C16H14O6 (space group Pba2) by r2SCAN+rVV10 shifted to the HSE06 gap -> onset of direct absorption at 1 per μm 3.43 eV, computed onset above band gap 0.00 eV, onset of direct absorption at 10 per μm 3.48 eV, direct absorption at 589 nm 0.00 per μm, efficiency of an ideal solar cell 0.5 μm thick by direct absorption 1.6 %
Na2ZnTi3O8 (space group R3m) by r2SCAN shifted to the HSE06 gap -> onset of direct absorption at 1 per μm 4.26 eV, computed onset above band gap 0.01 eV, onset of direct absorption at 10 per μm 4.98 eV, direct absorption at 589 nm 0.00 per μm, efficiency of an ideal solar cell 0.5 μm thick by direct absorption 0.0 %